Simulation summary

niobium disilicide (P6$_2$22), Mg impurity, element-rich limits at μ$_i$ = μ$_i$(pure element) or where a vacancy formation energy reaches zero, other compounds neglected; RPBE on r2SCAN geometries (remark: not checked against measurements); equilibrium E$_a$ for interstitial diffusion from the ground-state site, Nb-rich: 4.75 eV; equilibrium E$_a$ for interstitial diffusion from the ground-state site, Si-rich: 4.14 eV
dititanium nitride (P4$_2$/mnm), In impurity, element-rich limits at μ$_i$ = μ$_i$(pure element) or where a vacancy formation energy reaches zero, other compounds neglected; optB86b-vdW on r2SCAN geometries (remark: not checked against measurements; a lower, disordered structure isn't counted; this route is in doubt); equilibrium E$_a$ for interstitial diffusion from the ground-state site, Ti-rich: 2.72 eV; equilibrium E$_a$ for interstitial diffusion from the ground-state site, N-rich: 4.89 eV